Computed values

* Rb2TaNbO6 (Fm-3m): r2SCAN shifted to the HSE06 gap refractive index n (λ → ∞) 2.24, optical dielectric constant 5.02, 589 nm refractive index 2.34, Abbe coefficient 15, photon energy at which the direct absorption coefficient reaches 1 μm⁻¹ 3.56 eV, calculated energy difference ΔE (absorption onset minus band gap) 0.51 eV
* UTlH2Br8 (P-1): HSE06 calculated band gap 2.65 eV